First-principles data

The Fe-B pair (Fe_Ga–B_Ga) in alpha-GaN (charge -1, spin 2, about C1 symmetry, nucleus: Ga with 4 N at 1.90 to 2.01 Å, 3.09 Å from the atom with the most spin) was studied in DD-PBE0 on HSE06 geometries (remark: the isotropic part lacks core polarization), where its A_iso(⁶⁹Ga) equals 7.58 MHz and its ⁶⁹Ga anisotropic hyperfine parameter b (A∥ = a + 2b) equals 0.54 MHz.